Computed values

According to r²SCAN-D4/SMD//B3LYP-D4, oxidation by aqueous HO2⁻ of the Ge–Ge bond in germanium modeled as a GeH(OH)2–GeH3 cluster (3 further explicit waters, etchant at 1 mol/L, multistep oxidation) (remark: this method missed its lab check; ωB97M-V's barriers for Ge and SiGe are far above those from measured etch rates) has an overall free-energy barrier ΔG‡ (25 °C, largest climb from the reactants or any earlier minimum) of 34.6 kJ mol⁻¹ and a log₁₀(k_TST/s⁻¹) per bond (25 °C, [etchant] = 1 M) of 6.7.
At the ωB97M-V/SMD//B3LYP-D4 level, Si–Si bond rupture in aqueous medium with OH⁻ as the etching species (silicon represented by the cluster Si(OH)3–SiH3) (4 further explicit waters, etchant at 1 mol/L, associative path) (remark: this method missed its lab check) shows an overall free-energy barrier ΔG‡ (25 °C, largest climb from the reactants or any earlier minimum) of 52.4 kJ mol⁻¹, a log₁₀(k_TST/s⁻¹) per bond (25 °C, [etchant] = 1 M) of 3.6 and a log_10 of the per-bond second-order Eyring rate constant (M⁻¹ s⁻¹) at 25 °C in the dilute limit of 7.5.
According to LC-ωPBE-D3(BJ)/SMD//B3LYP-D4, the breaking of the Zr-O bond in a cluster model of ZrO2, Zr(OH)3-OZr(OH)3, by aqueous H2O2 along a pathway that preserves the latter's O-O bond (3 further explicit waters, etchant at 1 mol/L, a path on which the metal first binds the new group) (remark: this method missed its lab check; the metal has fewer neighbors than in many solids, so may react far more easily than its film; the metal may hold too few waters; ωB97M-V's barriers on metals are below measured ones; forms with a further bridge, which can be much lower, were left out) has an overall free-energy barrier ΔG‡ (25 °C, largest climb from the reactants or any earlier minimum) of 61.1 kJ mol⁻¹ and a log₁₀(k_TST/s⁻¹) per bond (25 °C, [etchant] = 1 M) of 2.1.
At the LC-ωPBE-D3(BJ)/SMD//B3LYP-D4 level, acid hydrolysis of the Al–O bond in the Al2O3 cluster model Al(OH)2(H2O)-OAl(OH)2(H2O) by aqueous H3O⁺ (3 further explicit waters, etchant at 1 mol/L, hydrolysis) (remark: this method missed its lab check; the metal has fewer neighbors than in many solids, so may react far more easily than its film; the metal may hold too few waters; ωB97M-V's barriers on metals are below measured ones; forms with a further bridge, which can be much lower, were left out) shows an overall free-energy barrier ΔG‡ (25 °C, largest climb from the reactants or any earlier minimum) of 53.4 kJ mol⁻¹ and a log₁₀(k_TST/s⁻¹) per bond (25 °C, [etchant] = 1 M) of 3.4.
According to LC-ωPBE-D3(BJ)/SMD//B3LYP-D4, the aqueous cleavage of the Si-C bond of Si(OH)3-CH2SiH3 (a cluster model of SiC or SiCO) by water (2 further explicit waters, in pure water, a second alternative to the lowest path found, dissociative path) (remark: this method missed its lab check) has an overall free-energy barrier ΔG‡ (25 °C, largest climb from the reactants or any earlier minimum) of 210.4 kJ mol⁻¹.
At the ωB97M-V/C-PCM//B3LYP-D4 level, the aqueous cleavage of the Ge-O bond of Ge(OH)3-OGeH3 (a cluster model of GeO2) by acid hydrolysis with H3O⁺ (3 further explicit waters, etchant at 1 mol/L, associative path) (remark: this method missed its lab check; probably too high, as the hydronium must stay beside the bond) shows an overall free-energy barrier ΔG‡ (25 °C, largest climb from the reactants or any earlier minimum) of 71.0 kJ mol⁻¹ and a log₁₀(k_TST/s⁻¹) per bond (25 °C, [etchant] = 1 M) of 0.4.
At the r²SCAN-D4/SMD//B3LYP-D4 level, the aqueous cleavage of the Si-O bond of Si(OH)-O at a corner of the cube Si8O12, whose other corners bear H (a cluster model of SiO2) by HF (3 further explicit waters, etchant at 1 mol/L, associative path) (remark: this method missed its lab check) shows an overall free-energy barrier ΔG‡ (25 °C, largest climb from the reactants or any earlier minimum) of 54.0 kJ mol⁻¹ and a log₁₀(k_TST/s⁻¹) per bond (25 °C, [etchant] = 1 M) of 3.3.
According to LC-ωPBE-D3(BJ)/SMD//B3LYP-D4, the aqueous cleavage of the Si-N bond of SiF3-N(SiH3)2 (a cluster model of silicon nitride) by NH2OH (by its O) (3 further explicit waters, etchant at 1 mol/L, associative path) (remark: this method missed its lab check; ωB97M-V's Si-N barriers are far below those from measured etch rates) has an overall free-energy barrier ΔG‡ (25 °C, largest climb from the reactants or any earlier minimum) of 58.4 kJ mol⁻¹ and a log₁₀(k_TST/s⁻¹) per bond (25 °C, [etchant] = 1 M) of 2.6.